Calculated properties

Y₄C₇ (P2₁/c), interstitial Fe atom (Feᵢ) by the study of a defect (r2SCAN, against HSE06's band edges) -> ΔHf of the defect at EF = E_VBM + Eg/2 in its most favorable growth limit 2.28 eV, energy to form the interstitial from its elemental reservoir at a mid-gap Fermi level 2.28 eV
Bi₃AsTe₆ (R3m), interstitial Zn atom (Znᵢ) by the study of a defect (r2SCAN+rVV10, against HSE06's band edges) -> ΔHf of the defect at EF = E_VBM + Eg/2 in its most favorable growth limit 0.67 eV, energy to form the interstitial from its elemental reservoir at a mid-gap Fermi level -0.38 eV
Li5TaO5 (C2/m), N on O's site by the study of a defect (r2SCAN, against HSE06's band edges) -> ΔHf of the defect at EF = E_VBM + Eg/2 in its most favorable growth limit 0.96 eV
Al₂SiTe (I-42d), interstitial N atom (Nᵢ) by the study of a defect (r2SCAN, against HSE06's band edges) -> ΔHf of the defect at EF = E_VBM + Eg/2 in its most favorable growth limit 3.33 eV, energy to form the interstitial from its elemental reservoir at a mid-gap Fermi level 0.07 eV
Li2TaNbO6 (R3), Sn on Ta's site by the study of a defect (r2SCAN, against HSE06's band edges, with one trapped carrier's self-interaction removed) -> ΔHf of the defect at EF = E_VBM + Eg/2 in its most favorable growth limit 0.57 eV
zinc-blende Ge₀.₅Si₀.₅, Co replacing Si (CoSi) by the study of a defect (r2SCAN, against HSE06's band edges) -> ΔHf of the defect at EF = E_VBM + Eg/2 in its most favorable growth limit 2.84 eV
Cu2CdSnSe2S2 (C2), interstitial C by the study of a defect (r2SCAN, against HSE06's band edges) -> ΔHf of the defect at EF = E_VBM + Eg/2 in its most favorable growth limit 3.91 eV, energy to form the interstitial from its elemental reservoir at a mid-gap Fermi level 3.91 eV
Y₂HfO₅ (Cmcm), interstitial Br atom (Brᵢ) by the study of a defect (r2SCAN, against HSE06's band edges) -> ΔHf of the defect at EF = E_VBM + Eg/2 in its most favorable growth limit 1.43 eV, energy to form the interstitial from its elemental reservoir at a mid-gap Fermi level 0.35 eV
ZnHfN₂ (P3m1), interstitial As atom (Asᵢ) by the study of a defect (r2SCAN, against HSE06's band edges) -> ΔHf of the defect at EF = E_VBM + Eg/2 in its most favorable growth limit 5.52 eV, energy to form the interstitial from its elemental reservoir at a mid-gap Fermi level 4.97 eV
Zn2Ti3O8 (P63mc), Sc on Ti's site by the study of a defect (r2SCAN, against HSE06's band edges) -> ΔHf of the defect at EF = E_VBM + Eg/2 in its most favorable growth limit 0.56 eV
wurtzite indium(III) antimonide, interstitial Ga atom (Gaᵢ) by the study of a defect (r2SCAN+rVV10, against HSE06's band edges) -> ΔHf of the defect at EF = E_VBM + Eg/2 in its most favorable growth limit 0.88 eV, energy to form the interstitial from its elemental reservoir at a mid-gap Fermi level 0.84 eV
MgZnS2 (P-4m2), interstitial Ni by the study of a defect (r2SCAN, against HSE06's band edges) -> ΔHf of the defect at EF = E_VBM + Eg/2 in its most favorable growth limit 1.63 eV, energy to form the interstitial from its elemental reservoir at a mid-gap Fermi level 1.63 eV
BaZn2O3 (Immm), interstitial F by the study of a defect (r2SCAN, against HSE06's band edges) -> ΔHf of the defect at EF = E_VBM + Eg/2 in its most favorable growth limit 2.43 eV, energy to form the interstitial from its elemental reservoir at a mid-gap Fermi level -1.51 eV
InSiAs (Imm2), interstitial Pd atom (Pdᵢ) by the study of a defect (r2SCAN+rVV10, against HSE06's band edges) -> ΔHf of the defect at EF = E_VBM + Eg/2 in its most favorable growth limit 1.48 eV, energy to form the interstitial from its elemental reservoir at a mid-gap Fermi level 0.44 eV
layered monoclinic germanium(IV) sulfide, Ag replacing Ge (AgGe) by the study of a defect (r2SCAN+rVV10, against HSE06's band edges) -> ΔHf of the defect at EF = E_VBM + Eg/2 in its most favorable growth limit 1.67 eV
CuGaSeS (I212121), Ni on Ga's site by the study of a defect (r2SCAN, against HSE06's band edges) -> ΔHf of the defect at EF = E_VBM + Eg/2 in its most favorable growth limit 0.10 eV